Simulation summary

* tetragonal Ti$_4$Co$_5$Ni in P4/mmm, tetragonal: LDA (remark: doubtful) density of states within about 0.2 eV of the Fermi level 1.265 states/eV per atom, largest spin moment on one atom 0.260 μB
* monoclinic HfMo$_2$TiO$_8$ in P2/m, monoclinic: HSE net magnetic moment 0.33 μB per atom
* trigonal LiNiO$_6$Cl in P312, trigonal, biaxially strained by -1% in the (11-20) plane: GGA-PBE strain normal to the (11-20) plane 0.376 %
* SrCo8P5 in Pmmn: GGA-PBE largest spin moment on one atom 0.000 μB
* orthorhombic Ag$_3$Cu$_3$Bi$_2$ in Pmm2, orthorhombic: PET-OMat-S (machine-learned potential) volume 19.0 Å³ per atom
* rhombohedral BiSbTe$_3$ in R3m, rhombohedral, [1-100] axis strained uniaxially by +1.5%: PBE+D3 energy relative to the unstrained cell 1.131 meV/atom, uniaxial stress, positive in tension 0.779 GPa
* rhombohedral CeB$_3$C$_3$ in R3m, rhombohedral, biaxially strained by -1.5% in the (0001) plane: GGA-PBEsol volume 9.3 Å³ per atom
* trigonal SnZnO$_2$ in P3m1, trigonal: GGA-PBE (remark: doubtful: it includes the strain energy of another functional's geometry) formation energy -1.04 eV per atom
* hexagonal WTiS$_2$Se$_2$ in P-6m2, hexagonal: GFN1-xTB (tight binding) bulk modulus 53 GPa
* Ba2SrTi3O9 in Cm, +2.25% biaxial strain in the (001) plane: GGA-PBEsol volume 12.8 Å³ per atom
* tetragonal Na$_2$TaNbO$_6$ in P4/mmm, tetragonal, biaxially strained by -4.5% in the (001) plane: GGA-PBE calculated band gap 1.84 eV
* inverse spinel MgGa2O4 in Imma, -2.4% uniaxial strain along [010], other dimensions held: r²SCAN mean electron effective mass 0.29 electron masses
* rhombohedral InGa$_2$AlSb$_4$ in R3m, rhombohedral: r2SCAN+D3(BJ) volume 30.1 Å³ per atom
* trigonal HgZn$_5$Se$_2$Te$_4$ in P3m1, trigonal: GGA-PBE (remark: doubtful: it includes the strain energy of another functional's geometry) formation energy -0.45 eV per atom
* rhombohedral MgZnSiGeO$_6$ in R3, rhombohedral, [0001] axis strained uniaxially by -0.5%: rigid-ion Morse (force field) volume 9.4 Å³ per atom
* rhombohedral Y$_2$ScInN$_4$ in R3m, rhombohedral, biaxially strained by -3% in the (0001) plane: PET-OMat-S (machine-learned potential) volume 12.9 Å³ per atom
* cubic InCrF$_4$ in P-43m, cubic: CHGNet 0.3.0 (machine-learned potential) lowest optical phonon at the zone centre (negative if imaginary) -128.0 cm⁻¹
* trigonal LaGd$_3$O$_6$ in P3m1, trigonal: GGA-PBE net magnetic moment 2.10 μB per atom
* Ni2ReSn in Fm-3m, on the lattice of Ni2MnSn: WC calculated band gap 0.00 eV
* HfSiC2 in P63mc, +0.5% biaxial strain in the (10-10) plane: PBE+SOC calculated smallest direct gap 0.984 eV
* monoclinic SnPtS$_4$ in P2/m, monoclinic, biaxially strained by -2.25% in the (001) plane: HSE06@PBE calculated smallest direct gap 1.523 eV
* tetragonal YGaN$_2$ in P-4m2, tetragonal: r2SCAN+rVV10 mean electron effective mass 0.22 electron masses
* CuPt-ordered InAlP2 in R3m, at 0.5 GPa: GGA-PBEsol change in volume -0.643 %
* rhombohedral Ti$_2$CN in R-3m, rhombohedral: optB88-vdW calculated band gap 0.00 eV